| Formula | Symmetry | System | Theory | Result | lab value |
|---|---|---|---|---|---|
| yttrium indium oxide | P63/mmc | - | r²SCAN+rVV10 | modulus of rigidity (G) 63 GPa; elastic modulus 168 GPa | - |
| GeO4Sn | I-4 | - | r²SCAN | calculated band gap 3.48 eV | - |
| RbHCl2 | I4/mcm | - | HSE06 | calculated direct gap Eg^dir 6.74 eV | - |
| FeGaRh2 | Fm-3m | - | PBEsol+DMFT at 600 K with a fixed double counting, paramagnetic | Eg (DMFT, paramagnetic) 0.0 eV; largest single-axis instantaneous local moment from dynamical mean-field theory 3.13 Bohr magnetons; max. long-lived local moment mz (DMFT, PM phase) 3.00 Bohr magnetons | - |
| BaPt5Ge2 | Immm | - | r²SCAN | volume per atom 18.4 Å³/atom | - |
| Ni2Sb3 | R-3c | - | PBEsol+DMFT at 600 K with a fixed double counting, paramagnetic | Eg (DMFT, paramagnetic) 0.0 eV; DFT+DMFT mass enhancement factor 1.13; electronic specific heat coefficient γ per formula unit from dynamical mean-field theory 5.8 mJ/(mol K²); largest single-axis instantaneous local moment from dynamical mean-field theory 0.96 Bohr magnetons; max. long-lived local moment mz (DMFT, PM phase) 0.05 Bohr magnetons | - |
| AlB2-type scandium diboride | - | - | r²SCAN | heat of formation -0.91 eV atom⁻¹ | formation enthalpy = -63.3 kcal/mol (298 K) |
| Li3O16Ti6Zn3 | P21 | gap: HSE06, wavelength: 589, thickness: 500 | r²SCAN+U with independent particles and HSE06's gap | polarization anisotropy of the absorption onset 0.19 eV; linear absorption coefficient at a wavelength of 589 nm 5.54 per μm; photovoltaic efficiency limit for an absorber thickness of 500 nm 21.5 %; electronic contribution to the relative permittivity at the independent-particle level 4.74 | - |